Crystal; Space group; System; Functional; Surface energy [J/m2]
wolframite-type NiMoO4; P2/c; (010) surface; r2SCAN+U; 0.72
Mn₂Pd₃ (110) surface; Cmmm; -; r2SCAN; 1.80
Fe₈Pt (109) surface; I4/mmm; -; r2SCAN; 2.36
Mn₂O₂₄P₆SnTi₃ (01-12) surface; R3; -; r2SCAN; 0.67
PTaZr (112) surface; Pnma; -; r2SCAN+rVV10; 2.51
SrNi4O8; R-3m; (0001) surface; r2SCAN; 0.83
ZnSb2O6; P42/mnm; (201) surface; r2SCAN; 1.41
CrIn₃O₆ (12-32) surface; R-3; -; r2SCAN; 1.52